Simulation summary

Within PET-MAD-S 1.6 (machine-learned potential), orthorhombic C2HfN5Nb6 (space group Imm2, #44) (under 16 GPa pressure) is found to have an average volume per atom of 11 Å³ per atom.